{"compound": "tetragonal BaLa2FeS5", "space_group": "I4/mcm", "method": "DFT-r2SCAN", "unit cell dimension a [angstrom]": 8.012, "unit-cell parameter c [angstrom]": 13.51}
{"compound": "cubic Cs2IrF6", "space_group": "Fm-3m", "system": "neutral V_Cs, supercell of 36 atoms", "method": "DFT-r2SCAN", "mean outward NN displacement Δr around the defect [angstrom]": 0.085, "maximum atomic displacement in the host lattice [angstrom]": 0.094}
{"compound": "(101) tetragonal ordered TaW0.8Mo0.2 surface", "space_group": "P4/mmm", "system": "12.6 Å thin film", "method": "r2SCAN+SOC", "work function [eV]": 4.0}
{"compound": "V2RhGa", "space_group": "I4/mmm", "system": "(100) surface, 4.1 Å film", "method": "DFT-HSE06", "remark": "doubtful: it includes the strain energy of another functional's geometry", "E_surf [J/m^2]": 2.2}